1. alpha-Al2O3, point defect H_i, q = 0, S = 1/2, approximately S6 symmetry: PBEsol on HSE06 geometries (remark: this charge is never the stable one) integrated spin density summed over all Al sites 0.03 electrons, integrated spin density summed over all H sites 0.61 electrons, integrated spin density summed over all O sites 0.36 electrons
2. AlN, point defect N_Al, spin-1/2 center with charge -1, near-Cs symmetry: r2SCAN on HSE06 geometries integrated spin density summed over all Al sites 0.08 electrons, integrated spin density summed over all N sites 0.92 electrons